DFT results

| Crystal | Space group | Case | Functional | Remark | Result |
|---|---|---|---|---|---|
| MnVAlO4 | Imma | - | PBE+U | - | volume 10.9 Å³/atom |
| NiPtCo | Imm2 | +1.5% uniaxial strain along [100] | DFT (LDA) | - | net magnetic moment 0.90 μB/atom |
| ScGaSe2Te | R3m | - | PBE+D3(BJ) | - | formation energy -0.93 eV/atom |
| BaAg2ZrTe4 | Cmm2 | at 2 GPa | MACE-MPA-0 (machine-learned potential) | without LO-TO splitting | highest zone-center phonon frequency 230 cm-1 |